DFT results

[diffusion Monte Carlo on cohesion (with LDA's fixed nodes)] RbSbO3 [R-3, #148]: atomisation energy per atom calculated with diffusion QMC = 4.20 eV/atom
[r2SCAN] SrTiInSi2 [P2_1/m, #11]: heat of formation = -0.6 eV/atom